formula & system & theory & remark & result \\
\hline
amorphous 3:2:1 indium-gallium-zinc oxide & Zn atom (bonded to 5 O; 3.12 Å from the defect) at interstitial H (charge -1; as H on metal; nearest metals Zn at 1.7 Å, Zn at 1.8 Å, Ga at 3.1 Å, Zn at 3.1 Å and Ga at 3.2 Å) & r²SCAN & such values missed their lab check; a learned potential made the glass; usually not the lowest form at this charge & ⁶⁷Zn quadrupolar coupling constant C_Q -7.4 MHz; electric field gradient asymmetry parameter 0.87 \\
InGaZnO$_{4}$ in a low-density amorphous state at 5.24 g/cm³ & Zn atom (bonded to 5 O; 3.44 Å from the defect) at an O vacancy (charge +2; the missing O was bonded to 1 In and 2 Ga; nearest metals Ga at 2.0 Å, In at 2.6 Å, Zn at 2.8 Å, Ga at 2.8 Å and Ga at 3.2 Å) & r²SCAN & such values missed their lab check; a learned potential made the glass; includes a lasting rearrangement of the glass & ⁶⁷Zn quadrupolar coupling constant C_Q -13.7 MHz; electric field gradient asymmetry parameter 0.78 \\
amorphous Ga-Zn oxide (Ga:Zn = 1:2) & Zn atom (bonded to 4 O; to 5 O without the defect; 2.96 Å from the defect) at interstitial H (charge -1; as H on metal; nearest metals Zn at 1.7 Å, Ga at 1.7 Å, Zn at 2.7 Å, Zn at 3.0 Å and Zn at 3.1 Å) & LAK on r²SCAN geometries & such values missed their lab check; a learned potential made the glass; usually not the lowest form at this charge; the sign means little, as η is near 1 & ⁶⁷Zn quadrupolar coupling constant C_Q -8.3 MHz \\
amorphous In-Zn oxide (In:Zn = 1:3) & Zn atom (bonded to 4 O; 3.19 Å from the defect) at an O vacancy (charge +2; the missing O was bonded to 2 In and 2 Zn; nearest metals Zn at 2.3 Å, Zn at 2.4 Å, In at 2.5 Å, In at 2.6 Å and Zn at 2.9 Å) & LAK on r²SCAN geometries & such values missed their lab check; a learned potential made the glass; the sign means little, as η is near 1 & ⁶⁷Zn quadrupolar coupling constant C_Q -16.1 MHz \\